Computed values

Crystal, Symmetry, Theory, Energy of formation [eV/atom]
CaZnGa2, R-3m, PET-OMAD-S (machine-learned potential), -0.34
NbOsBi, F-43m, PBEsol, 0.12